Simulation summary

We ran HISS on the (100) surface of Pb2SeTe [Pmn2_1] (6.8 Å thick film) and found that its electron affinity is 4.0 eV.
When the (110) surface of NH4At [P-43m] (9.2 Å film) is calculated with PBEsol, the electron affinity is 2.5 eV.